Task: estimate the rev-vdW-DF2 result for substitutional Ag on the Ti site 4.2 Å below the Si-terminated C49-TiSi2(021) surface (lattice constants in the order a < c < b) (remark: the real surface would probably be partly covered by its own adatoms).
Answer: height of the silver atom over the uppermost atoms of the pristine surface -4.03 Å, Ag off-centering distance 0.23 Å, Ag–Si NN distance 2.57 Å, Ag Bader charge -0.22 e and maximum host-atom displacement 0.15 Å

Q: What does LAK on r²SCAN geometries give for a Ga atom (bonded to 4 O; 3.96 Å from the defect) at an O vacancy (charge 0; the missing O was bonded to 3 In and 1 Zn; nearest metals In at 1.9 Å, In at 2.2 Å, Zn at 2.5 Å, In at 2.6 Å and Ga at 3.2 Å) in amorphous InGaZnO_x (In/Ga/Zn molar ratio 4/1/1) (remark: such values missed their lab check; a learned potential made the glass)?
A: The quadrupole interaction constant C_Q of the ⁷¹Ga nucleus is 22.3 MHz.

Q: What does rev-vdW-DF2 give for NiN adsorbed on the Al-terminated Ni2Al3(10-11) surface?
A: The Bader net charge Q_ads is -2.51 e, the work function change upon adsorption at one adsorbate per 1.21 nm² is 0.06 eV and the highest harmonic wavenumber of the adsorbate is 692 cm⁻¹.

Q: What does HSE06 ΔSCF give for an O atom (bonded to 3 Al at 1.79 to 1.83 Å; 3.2 Å from the defect's centre; 2.9 Å into the amorphous Al2O3 from the interface at the Ga face (0001) of Al0.25Ga0.75N) at a Ga dangling bond (backed by three N) with added F (charge 0; 0.2 Å into the Al0.25Ga0.75N from the interface at the Ga face (0001) of Al0.25Ga0.75N) in a stack of Al0.25Ga0.75N(0001) with an overlayer of Al2O3 (remark: atoms' shifts narrowly missed their lab check; one small model of the interface; the glass has partly ordered)?
A: The XPS binding-energy shift of O 1s from the same atom's defect-free value is -0.29 eV.

Task: estimate the r²SCAN with semicore states result for an O atom (bonded to 4 Ga at 1.92 to 2.07 Å) in amorphous Ga2O3 (defect-free, quenched sample 6) (remark: such values missed their lab check; a learned potential made the glass).
Answer: ¹⁷O quadrupolar coupling constant C_Q 2.49 MHz

Task: estimate the PBEsol on r²SCAN geometries result for vacancy-mediated migration of calcium in CTi (Fm-3m) (occupying the Ti lattice site, associated with a missing Ti atom) (remark: not checked against measurements; an upper bound; a lower path may be missing; activation energies built on it missed their lab check).
Answer: migration barrier in all three dimensions 4.46 eV and highest saddle-point energy for solute jumps, relative to the most stable solute–vacancy pair 4.35 eV

Q: What does RPBE give for N diffusion along the coincidence interface of Cu(111) with N-terminated wurtzite AlN(000-1) (matched at 13:9 surface cells, rotated by 13.9°, AlN strained by -2.2% and -2.2%) (remark: the same calculation in r2SCAN missed its lab check; an idealized interface; the cell's two interfaces act on each other across the thin layer)?
A: The total activation energy for diffusion along [-101] is 0.55 eV, the total activation energy for diffusion along [1-21] is 0.55 eV, the activation energy in the easiest direction minus the bulk value is -0.31 eV and the difference between grain-boundary and bulk activation energies plus segregation energy (lowest-barrier direction) is -0.82 eV.

Q: What does PBEsol give for the band of the rock of GeH3 bonded to Si (mixed with the motion of the slab's own bonds; 2 modes per cell) at the reacting site after the step GeH4(g) → GeH3* + H* (at the two atoms of one dimer (bare Si and bare Sn)) on (2×1) reconstruction of clean Si(001) (2.4 nm² per periodic cell) (remark: not checked against measurements; the product may have lower forms)?
A: The IIR per cell (E ⊥ surface) is 1.7 km/mol.

Q: What does r²SCAN+rVV10 give for Ta_2 on bare Ge(100)-p(2×2) with tilted (buckled) dimers (energetically lowest form found, including reactive binding to the surface) (remark: this method missed its lab check; may include a change of the surface itself; an atom lies within the surface; the lowest form lies wholly beneath the top layer; it reacts with the surface, and a lower structure may well be missing)?
A: The energy gain per atom on clustering of isolated adatoms (positive if clustering is favorable) is -0.27 eV.

Task: estimate the r²SCAN+rVV10 result for the removal of one surface atom as SiH4(g) on H/Si0.5Ge0.5(100)-p(2×2) (buckled dimers) at 6.5 H nm⁻², from the clean surface (1.23 nm² slab cell) (remark: not checked against measurements; an upper bound; one random arrangement of the alloy).
Answer: ΔE_removal at the most favorable site found, with any ligands drawn from the surface 4.23 eV

Q: What does RPBE on r²SCAN geometries give for Os impurity in Nb (Im-3m) (remark: the same calculation in r2SCAN missed its lab check on differences between solutes)?
A: The equilibrium activation energy for diffusion by the vacancy mechanism, relative to its most stable site is 4.31 eV.

Q: What does PBEsol ΔSCF on r²SCAN+rVV10 geometries give for a surface Pd atom (bonded to 9 Pd, and to C of the adsorbate; 0.1 Å above the adsorbate-free surface's top heavy atom; one of 2 alike) beside intact adsorbed Mo(CO)6 on pristine Pd(111) (areal coverage of 0.95 per square nanometer) (remark: its lab check passed, but had no case like this; at best metastable, as a reacted form is lower)?
A: The BE(Pd 3d5/2) relative to the Fermi edge with single-line experimental calibration is 335.80 eV and the Pd 3d5/2 BE shift from the substrate signal is 0.72 eV.

Task: estimate the r²SCAN+rVV10 result for a surface O atom (bonded to 3 Hf, and to Hf of the adsorbate; 1.4 Å below the adsorbate-free surface's top heavy atom) beside the adsorbed product of the step O-HfBr3* + H2O → O-HfBr2(OH)* + HBr (earlier: HfBr4 binds at O-H and loses Br as HBr) on hydroxylated monoclinic HfO2(-111), with 2.3 terminal OH and 2.3 bridging OH per nm² (coverage 0.76 per nm²) (remark: the product may have lower forms).
Answer: d_min(O–Hf) 2.12 Å, maximum O–Hf bond length 2.30 Å and interatomic distance of the O-Hf bond (substrate to adsorbate) 2.22 Å

Task: estimate the RPBE on r²SCAN geometries result for Pd migration by the vacancy mechanism in V2AlC (P63/mmc) (on Al's site, paired with a vacancy of Al) (remark: the same calculation in r2SCAN missed its lab check).
Answer: activation energy of diffusion at a fixed vacancy concentration 0.92 eV

Task: estimate the B2GP-PLYP-D3(BJ)//ωB97X-D3(BJ) result for the gas-phase dissociative ionization e⁻ + SeMe(NiPr2) → Se(NiPr2)⁺ + CH3 + 2 e⁻ (remark: not checked against measurements).
Answer: 0 K thermochemical threshold energy 9.22 eV

Task: estimate the ωB97M-V//ωB97X-D3(BJ) result for the gas-phase dissociative electron attachment e⁻ + ScCl2(OSiMe3) → ScCl(OSiMe3) + Cl⁻ (remark: not checked against measurements).
Answer: 0 K thermochemical threshold energy 1.66 eV

Task: estimate the rev-vdW-DF2 result for Al-terminated D0₂₃-ZrAl3(110) with adsorbed Al(N(CH3)2)3F (remark: this method missed its lab check).
Answer: reaction energy of formation from solid aluminum and the gases CH4, NH3, HF and H2 0.39 eV

Q: What does r²SCAN give for In at an Ta site in a-Ta39Al14N47 (site average) (remark: a learned potential made the glass)?
A: The Bader charge on the In atom is 0.71 e, the V_Bader(In) is 16.6 Å3, the magnetic moment of the indium atom, m(In) is 0 μB and the distance from In to its nearest neighbor is 2.27 Å.

Q: What does G0W0@ωB97X-D3(BJ)//ωB97X-D3(BJ) give for gaseous Ir(O2CH)2 (name: bis(formato)iridium) (remark: not checked against measurements)?
A: The BE of occupied level 13 (levels counted from the highest, degeneracies grouped) is 16.1 eV, the BE of occupied level 14 (levels counted from the highest, degeneracies grouped) is 16.4 eV, the BE of occupied level 15 (levels counted from the highest, degeneracies grouped) is 16.9 eV, the BE of occupied level 16 (levels counted from the highest, degeneracies grouped) is 17.6 eV, the BE of occupied level 17 (levels counted from the highest, degeneracies grouped) is 18.0 eV and the BE of occupied level 18 (levels counted from the highest, degeneracies grouped) is 21.0 eV.

Task: estimate the r²SCAN result for vacancy-mediated migration of rhenium in AlNTi2 (P6_3/mmc) (occupying the Al lattice site, associated with a missing Al atom) (remark: not checked against measurements; activation energies built on it missed their lab check).
Answer: Em in the (001) plane 1.24 eV and highest saddle-point energy for solute jumps, relative to the most stable solute–vacancy pair 1.24 eV

Task: estimate the LAK on r²SCAN geometries result for an O atom (bonded to 1 In, 2 Ga and 1 Zn; to 1 In and 2 Ga without the defect; 3.04 Å from the defect) at interstitial H (charge -1; as H on metal; nearest metals Zn at 1.6 Å, Ga at 2.2 Å, Ga at 2.6 Å, Ga at 3.0 Å and Zn at 3.1 Å) in amorphous In-Ga-Zn oxide (In:Ga:Zn = 1:1:4) (remark: such values missed their lab check; a learned potential made the glass; usually not the lowest form at this charge; includes a lasting rearrangement of the glass).
Answer: ¹⁷O quadrupolar coupling constant C_Q 3.80 MHz

Task: estimate the rev-vdW-DF2 result for the Ti5Si3(0001) slab with one Pt atom substituted at the Ti site 3.8 Å below its Si/Ti-terminated surface.
Answer: height of the platinum atom over the uppermost atoms of the pristine surface -3.80 Å, Pt off-centering distance 0.05 Å, Pt–Si NN distance 2.57 Å, Pt–Ti NN distance 2.63 Å, Pt Bader charge -1.44 e and maximum host-atom displacement 0.06 Å

Task: estimate the DD-r²SCAN result for sulfur substituting for oxygen (SO) in tetragonal rutile O2Sn (spin magnetic moments of 0 and 1 μB in charge states +6 and +5, respectively, metastable in charge state +5) (remark: it has rearranged away from the named sites; one charge is never the lowest (negative U); the same atoms are lower as another defect; an unsure charge correction; one vibration describes it poorly; such barriers missed their lab check, and real ones can be far lower).
Answer: classical barrier to hole trapping by the defect in charge state +5, from configuration-coordinate curves 0.10 eV

Task: estimate the LAK on r²SCAN geometries result for an In atom (bonded to 6 O; 2.46 Å from the defect) at an O vacancy holding two H (charge +2; as one H on metal and a hydroxyl; the missing O was bonded to 1 In and 2 Ga; nearest metals Ga at 2.0 Å, Ga at 2.1 Å, In at 2.4 Å, In at 3.0 Å and Ga at 3.7 Å) in amorphous ternary oxide containing indium and gallium in a mole ratio of 2 to 1 (remark: such values missed their lab check, which had only other elements; a learned potential made the glass).
Answer: C_Q (e²qQ/h) of ¹¹⁵In -221 MHz

Task: estimate the LDA result for Zn0.67Mg0.33O (wurtzite), Ca content 16.7% of cation sites (zero stress, one Zn24Mg16Ca8O48 SQS supercell, best unconstrained minimum-energy path found for switching 48 f.u.) (remark: not checked against measurements; its saddle is one of uniform reversal).
Answer: switching barrier Eb 19.0 meV per formula unit

Q: What does HSE06 on r²SCAN geometries give for an O atom (bonded to 1 In and 2 Ga; 2.88 Å from the defect) at an O vacancy with one H 2.3 Å away (charge +1; as H on metal; the missing O was bonded to 1 In, 1 Ga and 1 Zn; the metals nearest to the vacant site are In at 2.1 Å, Zn at 2.4 Å, Ga at 3.3 Å, In at 3.5 Å and Zn at 3.7 Å) in InGaZnO4 (amorphous, low density, 5.24 g/cm³) (remark: such values missed their lab check; a learned potential made the glass; includes a lasting rearrangement of the glass)?
A: The ¹⁷O quadrupolar coupling constant C_Q is 5.33 MHz.

Q: What does r²SCAN+rVV10//rev-vdW-DF2 give for the surface reaction SiH3CH3* → SiH2CH3* + H* on CsCl-type RuSi (110), Ru/Si-terminated, carrying 13.4 O per nm² beforehand (slab cell with a surface area of 0.97 nm²) (remark: the same calculation in rev-vdW-DF2 missed its lab check on clean surfaces' barriers; the layer has a lower arrangement that the search missed; the surface itself rearranges; counts from the reactant's rearranged layer; the top may be too high, as its layer is in a higher form than the reactant's; may include a further rebuilding of the surface; the barrier may be too low, as DFT didn't follow the whole path)?
A: The apparent activation energy relative to the gas-phase reactant is 1.02 eV.

Q: What does RPBE//r²SCAN+rVV10 give for the reaction PbH2* → Pb vacancy + PbH2(g) at a top Pb atom (originally bonded to 7 F) on β-PbF2(111) (1.35 nm² cell) (remark: not checked against measurements; a state may be metastable; may include a rearrangement of the surface; the vacancy's form may be peculiar to r2SCAN+rVV10)?
A: The etch product desorption energy is 1.26 eV.

Q: What does RPBE//rev-vdW-DF2 give for the N2O* → NO* + N* step on an Ru(0001) slab with 3.1 Me-amd per nm² already adsorbed (1.59 nm² cell, Me-amd: N,N'-dimethylacetamidinate) (remark: the layer rearranges into a higher form than its reference, and a lower one may exist; the top lies below the separated reactants or products)?
A: The ETS − E(separately adsorbed products) is 2.19 eV.

Task: estimate the r²SCAN on HSE06 geometries result for a calcium–nitrogen defect pair (CaAl–NO) in corundum (Al2O3) (charge +1, spin 1/2, about C1 symmetry, nucleus: O with 3 Al at 1.85 to 2.13 Å, 2.18 Å from the atom with the most spin) (remark: this charge is never the stable one).
Answer: electric quadrupole interaction constant eQV_zz/h of O-17 3.44 MHz and net spin within the atom's Voronoi cell 0.253 electrons

Q: What does r²SCAN+rVV10 give for one He atom in amorphous WO3 (at one cell's lowest site, centred 3.51 Å from the nearest atom of the undisturbed glass, closest contact He to O 3.50 Å, at rest) (remark: a learned potential made the glass; its cells are open ones, with large voids)?
A: The He Bader charge is 0.00 e, the maximum atomic displacement of the glass is 0.04 Å and the E_strain (glass) is 0.00 eV.

Task: estimate the HSE06 on r²SCAN geometries result for an In atom (bonded to 6 O; to 5 O without the defect; 3.13 Å from the defect) at two interstitial H from a split H2 (charge 0; as one H on metal and a hydroxyl; the metals nearest to either H are In at 1.9 Å, In at 2.1 Å, In at 2.6 Å, In at 2.6 Å and In at 3.1 Å) in amorphous In2O3 (remark: such values missed their lab check, which had only other elements; a learned potential made the glass; includes a lasting rearrangement of the glass).
Answer: C_Q (e²qQ/h) of ¹¹⁵In 265 MHz